Simulation summary

The Sn-vacancy pair (Sn(Hf)–Va(O)) in m-HfO2 (most favourable atomic arrangement for each defect charge) was studied in HSE06 (remark: not checked against measurements), where its charge-state -1 relaxation volume, Fermi level pinned to the valence band edge equals 5.4 Å3 and its trace of the relaxation volume tensor for q = -1, E_F at the CBM equals 5.3 Å3. The removal of one surface atom as SiI2(g) on (2×1) Si(100) with H on every dimer atom, one each, after 6.8 nm⁻² of the H is displaced by I (A = 1.18 nm² per surface cell) was studied in HSE06//r2SCAN+rVV10 (remark: not checked against measurements; an upper bound), where its energy required for removal at the least strongly held site found, any ligands being taken from the surface equals 4.44 eV. Within r2SCAN, the F interstitial in bixbyite In2O3 (charge -1, atom: O with 4 In at 2.09 to 2.32 Å and 1 F at 2.45 Å, 2.4 Å from the defect) is found to have a QTAIM atomic charge of O in the ground state of -1.27 e and an O Bader charge variation ΔQ with respect to the perfect lattice of 0.02 e. Within r2SCAN, Na on Al's site in alpha-Al2O3 (space group R-3c) (charge -2) is found to have a smallest eigenvalue of the on-site force-constant matrix of Na of 9.9 eV/Å², a middle eigenvalue of the on-site force-constant matrix of Na of 15.4 eV/Å² and an on-site force constant of Na along the stiffest direction of 15.4 eV/Å². hydrogen interstitial (H_i) in low-density amorphous InGaZnO4, density 5.24 g/cc (sample #3, 168 atoms) was studied in DD-PBE0 (remark: a learned potential made the glass; not checked against measurements), where its (+1/-1) transition level below the conduction band minimum (most stable site for each charge state, hydride only for charge -1) equals -0.20 eV and its (+1/-1) charge transition level below the conduction band minimum, between the most stable site of each charge state equals 0.29 eV. Within r2SCAN, antipolar orthorhombic (Pbca) Hf0.5Zr0.5O2 with Al on 9.38% of the cation sites and P on 9.38% of the cation sites (stress-free, one quasi-random Hf13Zr13Al3P3O64 cell) (remark: not checked against measurements) is found to have a ΔE relative to the monoclinic phase of 163.8 meV per formula unit. A vacancy of N in wurtzite AlN (space group P63mc) (net spin 0 μB at charge +3 and 1 μB at charge +2) was studied in HSE06 (remark: such energies were too low in their lab check), where its vertical optical emission energy, conduction band to defect, charge +3 before capture equals 3.52 eV and its vertical photoionization energy for hole emission from charge state +3 equals 2.07 eV. the gas-phase reaction GaH2F → GaH2 + F was studied in PBE0-D3(BJ), where its Ga-F bond length to the leaving ligand in the reactant equals 1.752 angstrom, its cumulative Wiberg-Mayer bond order of the leaving ligand to the remaining fragment equals 0.70, its relaxed force constant (1/compliance constant) of the scissile bond equals 393 N/m, its net Bader charge on the leaving group in the reactant equals -0.74 e and its D_e to unrelaxed fragments equals 554 kJ mol⁻¹. An O atom (bonded to 4 In at 2.12 to 2.28 Å) in amorphous In-Ga oxide (In:Ga = 3:1) (defect-free, quenched sample 3) was studied in LAK on r2SCAN geometries (remark: such values missed their lab check; a learned potential made the glass), where its ¹⁷O quadrupole coupling constant (C_Q) equals -1.89 MHz. Nd-substituted wurtzite GaN (16.7% cation-site substitution) (fully relaxed Ga40Nd8N48 supercell, one special quasi-random structure) was studied in r2SCAN+rVV10, where its V per cation equals 25.04 Å3, its c/a ratio equals 1.605 and its ⟨u⟩ equals 0.3807. Within CCSD(T)//ωB97X-D3(BJ), electron-impact cracking of GaCl2(OSiH3) gas to GaCl2⁺ + SiH3O + 2e⁻ (remark: not checked against measurements) is found to have a thermochemical threshold at 0 K of 12.70 eV. a free pair of neutral scandium and tantalum atoms (lowest-lying electronic state obtained) was studied in scalar-relativistic r2SCAN, where its energy of the second-lowest electron configuration found relative to the lowest at r = 0.8 Å equals 0.38 eV, its energy of the second-lowest electron configuration found relative to the lowest at r = 0.9 Å equals 0.73 eV, its energy of the second-lowest electron configuration found relative to the lowest at r = 1.1 Å equals 0.42 eV, its energy of the second-lowest electron configuration found relative to the lowest at r = 1.3 Å equals 0.39 eV, its energy of the second-lowest electron configuration found relative to the lowest at r = 1.4 Å equals 0.54 eV and its energy of the second-lowest electron configuration found relative to the lowest at r = 1.5 Å equals 0.52 eV.